With revTPSS, we obtain for Rb₃Te₂Se (P3) (remark: doubtful: it includes the strain energy of another functional's geometry) an E_mix (ref. RbSe and RbTe, both P-62m) of 6.034 meV atom⁻¹.
Calculations on Rb₆TeSe₅ (P31m) with vdW-DF2 (remark: doubtful: the cell and its end members may not have kept one structure) yield an E_mix (ref. RbSe and RbTe, both P-62m) of 4.998 meV atom⁻¹.
Calculations on Rb₆Te₅Se (P31m) with PBEsol+D3(BJ) (remark: doubtful: it includes the strain energy of another functional's geometry) yield an E_mix (ref. RbSe and RbTe, both P-62m) of 2.063 meV atom⁻¹.